Computed values

hybrid DFT (HSE06) gives V_O + 2 H near the a-Hf0.5Zr0.5O2/a-SiO2 interface (1.2 Å from interface 1 on the amorphous Hf0.5Zr0.5O2 side) (remark: one site in one model; shallow levels aren't counted; the passivant doesn't stay bonded at the defect; a nearby site is lower; a lower state of another sort isn't counted; its depth differs with its charge) a q(EF = E_VBM), a-Hf0.5Zr0.5O2 of 4 e and a stable charge state with the Fermi level at the conduction band minimum of a-Hf0.5Zr0.5O2 of 2 e. PBEsol ΔSCF on r²SCAN+rVV10 geometries predicts that a surface Al atom (bonded to 8 Al, and to F of the adsorbate; 0.1 Å above the adsorbate-free surface's top heavy atom) beside the adsorbed product of the step WF5* → WF4* + F* (earlier: WF6 dissociates at its bond to F) on clean Al(111) surface (adsorbed at a surface density of 0.91 × 10¹⁴ per cm²) (remark: its lab check passed, but had no case like this; not fully relaxed in its magnetic state; may be in another magnetic state; the product may have lower forms) has an Al 2p3/2 core-level binding energy relative to EF (calibrated against one experimental peak) of 73.08 eV and an Al 2p3/2 core-level shift with respect to the substrate line of 0.44 eV. hybrid DFT (HSE06) predicts that an O vacancy near the interface of Al2O3 on Al0.25Ga0.75N(0001) (0.8 Å into the amorphous Al2O3 from interface 1, the Ga face, (0001), of Al0.25Ga0.75N against Al2O3, at a site bonded to 2 Al + 1 Ga) (remark: one site in one model) has a shortest Al-Al distance across the vacancy in charge state +2 of 3.18 Å. HSE06 on r²SCAN geometries predicts that an In atom (neighbours O at 2.08, 2.08, 2.10, 2.14 and 2.28 Å; nearest metal In at 3.03 Å; 2.28 Å from the defect) at an O vacancy (charge +2; the missing O was bonded to 1 In and 2 Ga; nearest metals Ga at 2.1 Å, In at 2.3 Å, Ga at 2.4 Å, Ga at 3.0 Å and In at 3.5 Å) in amorphous In-Ga-O with In:Ga = 1:1 (remark: such values missed their lab check, which had only other elements; a learned potential made the glass) has a QCC C_Q for In-115 of 310 MHz and a η (EFG) of 0.35. ωB97M-V/SMD//B3LYP-D4 gives the Ge–H bond of GeH(SiH3)2–H, a SiGe cluster model, cleaved by F⁻ with NH4⁺ in water (3 additional explicit water molecules, 1 M preassociated etchant, direct pathway without adduct formation) (remark: this method missed its lab check; the change with temperature is unreliable; ωB97M-V's barriers for Ge and SiGe are far above those from measured etch rates) a free energy of activation ΔG_act (80 °C, max. rise from reactants or any prior minimum) of 155.7 kJ/mol and a log10 of the Eyring rate constant per bond (s⁻¹) at 80 °C and 1 M preassociated etchant of -10.2. G0W0@ωB97X-D3(BJ)//ωB97X-D3(BJ) gives gaseous ZrBr2 (name: zirconium dibromide) (remark: not checked against measurements) an EB of occupied level 1 (numbered from the HOMO, degenerate levels grouped) of 7.6 eV, an EB of occupied level 2 (numbered from the HOMO, degenerate levels grouped) of 8.0 eV, an EB of occupied level 3 (numbered from the HOMO, degenerate levels grouped) of 11.0 eV, an EB of occupied level 4 (numbered from the HOMO, degenerate levels grouped) of 11.2 eV, an EB of occupied level 5 (numbered from the HOMO, degenerate levels grouped) of 11.4 eV and an EB of occupied level 6 (numbered from the HOMO, degenerate levels grouped) of 12.5 eV. HSE06 on r²SCAN geometries predicts that an O atom (bonded to 3 Ga and 1 Zn; 2.63 Å from the defect) at interstitial H (charge +1; as a hydroxyl; nearest metals Ga at 2.3 Å, Zn at 2.3 Å, Ga at 2.6 Å, Ga at 2.7 Å and Ga at 2.8 Å) in amorphous Ga-Zn-O with Ga:Zn = 5:1 (remark: such values missed their lab check; a learned potential made the glass; includes a lasting rearrangement of the glass; the sign means little, as η is near 1) has an oxygen-17 quadrupolar coupling C_Q of -3.38 MHz. hybrid DFT (HSE06) predicts that Mg on Al's site next to S on N's site in wurtzite AlN [P63mc] (charge +1, spin 1/2, about Cs symmetry, nucleus: Al with 4 N at 1.87 to 1.90 Å, 1.9 Å from the atom with the most spin, mean of 2 alike) (remark: the sign means little, as η is near 1) has a quadrupole coupling constant CQ(²⁷Al) of 4.34 MHz and a quadrupole asymmetry parameter of 0.95.